{"formula": "ScTlS₂", "sg": "#166", "case": "(0001) surface plane", "xc": "r²SCAN+rVV10", "surface energy [J/m²]": 0.3}
{"formula": "Ti₃Hf₃N₅", "sg": "#8", "case": "(131) surface plane", "xc": "DFT (r2SCAN)", "surface energy [J/m²]": 1.6}
{"formula": "Zr4Ni4SnGe3", "sg": "P-43m", "case": "(100) surface, no spin", "xc": "r²SCAN+rVV10", "remark": "may be polar", "surface energy [J/m²]": 2.3}
{"formula": "Ca₂SrN₂", "sg": "#12", "case": "(401) surface plane", "xc": "DFT (r2SCAN)", "remark": "may be polar", "surface energy [J/m²]": 0.9}